| Compound | Case | Theory | Remark | Stable charge state q at EF = EV (amorphous InGaZnO4) [e] | Equilibrium charge state at EF = EC in a-InGaZnO4 [e] |
|---|---|---|---|---|---|
| carbon substituting for oxygen together with added fluorine near the amorphous SiO2/amorphous InGaZnO4 interface | 1.7 Å into the a-InGaZnO4 from interface 1 | HISS | one site in one model; shallow levels aren't counted; the passivant doesn't stay bonded at the defect; includes a wider rearrangement of the stack | 5 | -1 |
| Zn_Al near the a-Al2O3/a-InGaZnO4 interface | layer: amorphous Al2O3, distance from interface 2: 0.4 Å, bonded atoms: 4 O | hybrid DFT (HSE06) | one site in one model; shallow levels aren't counted | 1 | -1 |